Calculated properties

Q: What does HSE06 hybrid DFT give for vanadium at the Si position complexed with Sc at the Si position in 4H-carborundum (lowest formation energy configuration for each q) (remark: its two charges lie on unlike sites or axes; not checked against measurements)?
A: The defect level E(0/-1) − E_v, hydrostatic strain with ΔV/V₀ = -1.5% is 1.696 eV, the defect level E(0/-1) − E_v, hydrostatic strain with ΔV/V₀ = +1.5% is 1.598 eV, the Fermi level above E_V at which the stable charge state changes between 0 and -1, with -2% biaxial strain in the (001) plane is 1.629 eV, the Fermi level above E_V at which the stable charge state changes between 0 and -1, with +2% biaxial strain in the (001) plane is 1.487 eV, the Fermi level above E_V at which the stable charge state changes between 0 and -1, for the lowest-energy defect orientation at -1% strain under uniaxial stress along [100] is 1.576 eV and the Fermi level above E_V at which the stable charge state changes between 0 and -1, for the lowest-energy defect orientation at +1% strain under uniaxial stress along [100] is 1.582 eV.